formula; system; method; remark; isotropic hyperfine coupling constant of ¹⁷⁷Hf [MHz]; axial hyperfine constant b of hafnium-177 with A∥ = a + 2b [MHz]
m-HfO2; Zr-on-Hf substitution (Zr(Hf)), charge -1, spin 1/2, about C1 symmetry, nucleus: Hf with 7 O at 2.06 to 2.25 Å, 3.41 Å from the atom with the most spin; DD-PBE0 on HSE06 geometries; "hardly checked against measurements for such a metal; the orbital term is left out, and may be large; the isotropic part lacks core polarization"; 13.2; -0.73